First-principles data

crystal & theory & remark & mass density ρ$_m$ [g/cm³] & mean coordination number & avg. bond length [angstrom] & formation energy [eV per atom] \\
\hline
melt-quenched amorphous iron-cobalt-boron (42 at.% Fe, 25 at.% Co and 33 at.% B) & r²SCAN & a learned potential made the glass & 7.393 & 11.9 & 2.374 & -0.0268 \\